DFT results

At the HSE06 level, the (001) surface of MgPb2S3 (magnesium lead sulfide) in Immm (12.2 Å film) shows an ionization potential of 4.92 eV. At the PBEsol level, a neutral Ge vacancy defect (site 3 of 7) in ordered Ge3.5Si1.5C2 in Cm (42-atom cell, from the pure elements) shows an energy of formation of 2.28 eV. At the r2SCAN level, Se on the N site in Ti4N2AsSb in P-6m2 (1 in 8) shows a DOS within ~0.4 eV of EF of 0.500 states/eV per atom. According to PBEsol, the (100) surface of Rh-Cu-Ga compound Rh3CuGa4 in I4/mmm (8.0 Å film) has a DOS within ~0.2 eV of EF of 0.399 states/eV per atom. At the HSE06 level, a neutral Mg vacancy defect (13-fold site) in Mg-Ag-Ga-Al compound Mg3Ag2Ga4Al2 in P-3m1 (44-atom cell, from the pure elements) (remark: doubtful: it includes the strain energy of another functional's geometry) shows an energy of formation of 0.82 eV. According to r2SCAN+D3(BJ)-ATM, Zn3CdSe2Te2 in P3m1 has a formation energy per atom of -0.61 eV atom⁻¹. According to r2SCAN, a neutral Zn vacancy defect (site 2 of 2) in Sr-Pd-Zn compound SrPd2Zn in C2/m (36-atom cell, from the pure elements) has an energy of formation of 1.51 eV. According to HSE06, SnGe4S4Se in Cm has a calculated widest gap in the density of states around EF of 0.414 eV and a calculated ε(lowest unoccupied) − ε(highest occupied) of 0.414 eV.